Calculations on an O atom (neighbours Ga at 1.83 Å (which has 5 O), Zn at 2.03 Å (4 O), In at 2.14 Å (6 O), In at 2.25 Å (5 O); 3.19 Å from the defect) at an O vacancy (charge 0; the missing O was bonded to 2 In and 1 Ga; nearest metals Ga at 1.6 Å, In at 1.8 Å, In at 2.4 Å, Ga at 3.3 Å and Zn at 3.4 Å) in amorphous InGaZnO4 quenched at 3 K/ps with r²SCAN with a full core hole (remark: such values missed their lab check; a learned potential made the glass) yield a shift of the onset of the O K-edge absorption (relative to the same atom without the defect) of -0.35 eV and a shift of the centroid of the O K-edge absorption (relative to the same atom without the defect) of 0.16 eV. With harmonic transition-state theory on r²SCAN+rVV10//rev-vdW-DF2, we obtain for the reaction BH* → B* + H* on Mo(110) precovered with 8.9 Cl per nm² (1.12 nm² cell) (remark: the same calculation in rev-vdW-DF2 missed its lab check on clean surfaces' barriers; the barrier may be too high, as the path starts above the reactants' lowest state; the layer rearranges into a higher form than its reference, and a lower one may exist) a log10 of the forward rate constant in s⁻¹ (200 °C) of 2.4, a log10 of the forward rate constant in s⁻¹ (300 °C) of 4.3 and a log10 of the forward rate constant in s⁻¹ (400 °C) of 5.5. Calculations on the gas-phase dissociative ionization e⁻ + AlH2(OSiMe3) → AlH2⁺ + OSiMe3 + 2 e⁻ with r²SCAN-D4//ωB97X-D3(BJ) (remark: not checked against measurements) yield a thermochemical threshold energy at 0 K of 12.79 eV. Calculations on a carbon–gallium defect pair (C_{Si}–Ga_{Si}) in Si (charge -1, C3v symmetry, local vibrational mode: the 2nd highest of 2) with r²SCAN yield a share of the mode's kinetic energy (on the defect's C) of 0.71, a share of the mode's kinetic energy (on a Si 1.97 Å from the defect's C, the highest in share of 3 such) of 0.06, a share of the mode's kinetic energy (on a Si 1.97 Å from the defect's C, the 2nd highest in share of 3 such) of 0.06, a share of the mode's kinetic energy (on a Si 1.97 Å from the defect's C, the 3rd highest in share of 3 such) of 0.06 and an angle of the motion from a ⟨111⟩ direction (for the defect's C) of 1 degrees.